r2SCAN+rVV10 run on SrCaMgP2 (No. 36) finished: effective mass of electrons = 0.38 m₀
r2SCAN+rVV10 run on PuBr3Cl (Imma) finished: effective mass of electrons = 6.90 m₀
r²SCAN run on K2CmF7 (No. 15) finished: effective mass of electrons = 13.00 m₀
r2SCAN+rVV10 run on TlTmIn2Cl6 (No. 148) finished: effective mass of electrons = 0.81 m₀
r2SCAN+U run on Sr3Cr2TiO9 (No. 5) finished: effective mass of electrons = 14.00 m₀
r2SCAN+rVV10 run on Tl2ZnBr3Cl (P21/m) finished: effective mass of electrons = 0.60 m₀
r2SCAN+rVV10 run on C20H20N2O8 (P-1) finished: effective mass of electrons = 3.60 m₀
r2SCAN+rVV10 run on NdTmH2Br4 (No. 187) finished: effective mass of electrons = 2.70 m₀
r2SCAN+U run on SrFeO2Br (No. 12) finished: effective mass of electrons = 37.00 m₀
r2SCAN+rVV10 run on Y2GeCl8 (C2/m) finished: effective mass of electrons = 1.20 m₀
r2SCAN+rVV10 run on C17H21NO (No. 2) finished: effective mass of electrons = 2.80 m₀
r2SCAN+rVV10 run on LiBeGaCl4 (P21/m) finished: effective mass of electrons = 1.10 m₀
r2SCAN+rVV10 run on Cs3AgCd2Br8 (P-3m1) finished: effective mass of electrons = 0.37 m₀
r2SCAN+rVV10 run on C4H3N3O4Zn (Pca21) finished: effective mass of electrons = 26.00 m₀
r2SCAN+rVV10 run on W2MoTe6 (No. 187) finished: effective mass of electrons = 0.71 m₀
r2SCAN+rVV10 run on Ga(HF2)F2 (No. 15) finished: effective mass of electrons = 0.58 m₀
r²SCAN run on FrAgGeO3 (C2/m) finished: effective mass of electrons = 0.55 m₀
r2SCAN+rVV10 run on germanium monotelluride (No. 62) finished: effective mass of electrons = 0.25 m₀
r2SCAN+rVV10 run on NaTl2AlBr6 (No. 164) finished: effective mass of electrons = 0.66 m₀
r2SCAN+rVV10 run on AgCdScBr6 (No. 163) finished: effective mass of electrons = 2.20 m₀
r²SCAN run on LiCu3ZrS4 (No. 215) finished: effective mass of electrons = 1.10 m₀
r²SCAN run on Ca9B2C4Cl8 (No. 63) finished: effective mass of electrons = 0.89 m₀
r2SCAN+rVV10 run on Cu(C4H4N2)(SCN) (P21) finished: effective mass of electrons = 13.00 m₀
r²SCAN run on RbSn(SO4)2 (No. 147) finished: effective mass of electrons = 1.90 m₀
r²SCAN run on Ba3CaSb2O9 (C2/c) finished: effective mass of electrons = 0.47 m₀
r²SCAN run on AcHCl2 (No. 11) finished: effective mass of electrons = 1.80 m₀
r2SCAN+rVV10 run on CuGaTeSe (Cc) finished: effective mass of electrons = 0.09 m₀
r²SCAN run on Bi2Ge3O9 (No. 176) finished: effective mass of electrons = 0.79 m₀
r2SCAN+rVV10 run on rhombohedral C60 polymer (C) (R-3m) finished: effective mass of electrons = 1.50 m₀; vs experiment: C (diamond, Fd-3m): electron mass 0.386 m_e (single crystal, conductivity, time-resolved cyclotron resonance)
r²SCAN run on barium pyroborate (No. 2) finished: effective mass of electrons = 0.57 m₀
r2SCAN+rVV10 run on WO2F2 (Cc) finished: effective mass of electrons = 0.88 m₀
r2SCAN+rVV10 run on DySBr (No. 59) finished: effective mass of electrons = 0.74 m₀